r²SCAN+rVV10 gives a full inhibitor layer of trimethylamine (bound by NMe3 → NMe3*) on a-HfO2 with an OH site density of 6.7 sites/nm² (in-plane cell area 1.19 nm², areal density of 1.7 molecules/nm²) (remark: one more molecule would fit; one patch of a glass that a learned potential made; this layer may not form) a mean N-Hf bond length to the surface of 2.58 angstrom, a mean Bader charge of the largest adsorbed fragment of a molecule of 0.03 e and a change in the cell's dipole moment from the uninhibited surface (positive if its positive end points outward) of 0.46 e Å.